Calculated properties

BAl3P3As (P3m1) by SevenNet-l3i5 (machine-learned potential) -> volume per atom 19.2 Å^3/atom